First-principles data

Compound  Case  Method  Remark  Result
V_O in amorphous In-W-O (In:W = 14:1 at. ratio)  mean over sites, Fermi level at the conduction band minimum, against ½O2  DFT-r2SCAN  a learned potential made the glass; not checked against measurements; single trapped electrons weren't searched, and may be lower in hybrids; some of its traps are shallow in r2SCAN, and may ionise in a larger cell; at some sites another trap is over 1 eV lower  formation energy at charge 0 3.63 eV
CH2OH adsorbed on Si-terminated ZrSi2(021) (axes c < a < b)  -  r2SCAN+rVV10//rev-vdW-DF2  the same calculation in rev-vdW-DF2 missed its lab check  reaction energy to form it from the gases CH4, H2O and H2 0.29 eV
N-on-O substitution near the SiO2/polar GaN interfaces  2.0 Å into the amorphous SiO2 from interface 2, the N face, (000-1), of GaN against SiO2, at a site bonded to 1 Ga + 1 Si, Fermi level at the VBM of GaN, against N2 molecules and O2 molecules  DFT-HSE06  one site in one model; not checked against measurements  formation energy of the defect with charge q = +2 2.82 eV; formation energy of the defect with charge q = +1 3.54 eV; formation energy of the defect with charge q = 0 5.06 eV; formation energy of the defect with charge q = -1 7.02 eV
H interstitial near the amorphous HfO2/amorphous In2O3 interface  4.9 Å into the amorphous In2O3 from interface 1, bonded to 1 O at charge +1, bonded to 1 In at charge -1, Fermi level at the VBM of amorphous In2O3, against H2 molecules  DFT-r2SCAN  one site in one model; not checked against measurements  formation energy of the defect with charge q = +1 -2.76 eV; formation energy of the defect with charge q = -1 3.33 eV
adsorbed CH3O on Mo(321) with preadsorbed I at 6.3 atoms/nm²  1.11 nm² cell  optB88-vdW//rev-vdW-DF2  the same calculation in rev-vdW-DF2 missed its lab check on clean surfaces  reaction energy to form it from the gases CH4, H2O and H2 -0.27 eV; shift in adsorption energy vs. the clean surface (positive if weaker) 0.65 eV
V_Si near the interface of SiO2 on strain-relaxed Si0.25Ge0.75(001)  1.0 Å into the Si0.25Ge0.75 from interface 1, at a site bonded to 1 Ge + 1 O + 2 Si, Fermi level at the VBM of Si0.25Ge0.75, against Si  HISS  one site in one model; includes a wider rearrangement of the stack; its rebonding leaves an atom further out short of a bond; not checked against measurements  formation energy of the defect with charge q = +1 3.10 eV
HCOO on Ru(10-15) precovered with 1.8 ethylbenzene molecules per nm²  1.69 nm² cell, PhEt: ethylbenzene  r2SCAN+rVV10//rev-vdW-DF2  the same calculation in rev-vdW-DF2 missed its lab check on clean surfaces  reaction energy to form it from the gases H2O, CH4 and H2 -0.11 eV
V_Si near the SiO2/Si(111) interface  1.9 Å into the Si from interface 1, at a site bonded to 4 Si, Fermi level at the VBM of Si, against Si  DFT-r2SCAN  one site in one model; a nearby site is lower; a lower state of another sort isn't counted; not checked against measurements  formation energy of the defect with charge q = 0 3.17 eV; formation energy of the defect with charge q = -1 3.97 eV
Hf/N-terminated HfN(100) with adsorbed HfI  -  optB88-vdW//rev-vdW-DF2  the same calculation in rev-vdW-DF2 missed its lab check  formation energy E_f with respect to solid hafnium and gaseous HI and H2 -1.02 eV
SiH2 on the Ni-terminated (100) surface of δ-Ni2Si (axes b < a < c) bearing 2.9 PF3 species per nm²  1.05 nm² cell  optB88-vdW//rev-vdW-DF2  the same calculation in rev-vdW-DF2 missed its lab check on clean surfaces; the layer rearranges into a higher form than its reference, and a lower one may exist  energy of formation from SiH4(g) and H2(g) -0.88 eV; shift in adsorption energy vs. the clean surface (positive if weaker) 0.15 eV
Cu interstitial near the amorphous Al2O3/amorphous InGaZn4O7 interface  1.8 Å into the amorphous Al2O3 from interface 1, bonded to 4 O at charge +3, bonded to 4 O at charge +1, Fermi level at the VBM of amorphous InGaZn4O7, against fcc Cu  DFT-HSE06  one site in one model; a hybrid's energy for a metal is a doubtful reference; not checked against measurements  formation energy of the defect with charge q = +1 -1.21 eV
Rh(CF3C(O)CC(CF3)O) adsorbed on Rh(100)  -  optB88-vdW//rev-vdW-DF2  the same calculation in rev-vdW-DF2 missed its lab check; a bond is so stretched that an adsorbate may be little more than its pieces; a ligand is bound by another atom than usual  formation energy referenced to solid Rh and gas-phase H2O, CH4, HF and H2 8.81 eV
CHC(O)CC(CH)O on Ir(100)  -  optB88-vdW//rev-vdW-DF2  the same calculation in rev-vdW-DF2 missed its lab check  reaction energy to form it from the gases CH4, H2O and H2 5.16 eV
SiH3 adsorbed on the Si-terminated (110) face of Mo3Si after preadsorption of 7.4 CH3 species per nm²  1.35 nm² cell  r2SCAN+rVV10//rev-vdW-DF2  the same calculation in rev-vdW-DF2 missed its lab check on clean surfaces; the layer rearranges into a lower form than its reference  energy of formation from SiH4(g) and H2(g) -0.50 eV; shift in adsorption energy vs. the clean surface (positive if weaker) 0.81 eV
CH3CH2CHC/HfSi(210) (Si termination, lattice parameters b < c < a)  -  optB88-vdW//rev-vdW-DF2  the same calculation in rev-vdW-DF2 missed its lab check  energy of formation from CH4(g) and H2(g) 3.03 eV
Ga vacancy near the HfO2/GaN(0001) interface  4.2 Å into the GaN from interface 2, the N face, (000-1), of GaN against HfO2, at a site bonded to 4 N, Fermi level at the VBM of GaN, against α-Ga  DFT-HSE06  one site in one model; a hybrid's energy for a metal is a doubtful reference; not checked against measurements  formation energy of the defect with charge q = 0 7.82 eV; formation energy of the defect with charge q = -1 9.14 eV; formation energy of the defect with charge q = -2 10.73 eV; formation energy of the defect with charge q = -3 12.76 eV